First-principles data

With r²SCAN+rVV10, we obtain for the (112) surface of tetragonal In3 Sc1 (space group I4/mmm) a specific surface energy of 0.96 J m-2.